Simulation summary

Boltzmann equation in the hybrid HSE06 run on CaY2O4 [#227], temperature: 600 finished: average lattice thermal conductivity at 600 K from the Boltzmann transport equation (HSE06) = 7.49 W m⁻¹ K⁻¹, lattice thermal conductivity along the least conductive direction at 600 K (BTE, HSE06) = 7.49 W m⁻¹ K⁻¹, highest-to-lowest directional ratio of lattice thermal conductivity κ_l at 600 K obtained by solving the BTE with HSE06 = 1.00, average phonon linewidth-to-frequency ratio at 600 K from the Boltzmann transport equation with HSE06 = 3.21 %, wave-like tunneling fraction of κ_L at 600 K from the Boltzmann transport equation with HSE06 = 6.95 %